Computed values

Formula, Symmetry, System, Functional, Remark, Computed band gap [eV]
Bi2ScS4Cl, "C2/m, monoclinic", -, HSE, -, 2.56
Pd2NiIn, "P4/mmm, tetragonal", lattice fixed to that of Pd2AuIn, r2SCAN+SOC, -, 0.00
FePt2Ni, "Pmmm, orthorhombic", -, HSE, -, 0.00
Sc3HfAg4, "P4/mmm, tetragonal", -, HSE03+SOC, -, 0.00
C10HgMn2O10, "P-1, triclinic", -, RS-DDH, -, 4.96
Mg2PbSe2Te, "Cmc21, orthorhombic", -, LAK, -, 2.17
Mo6SnPb, P4/mmm, -, r2SCAN+rVV10+SOC, -, 0.00
CdSn4Se5, "I4/mmm, tetragonal", -, HSE, doubtful, 0.26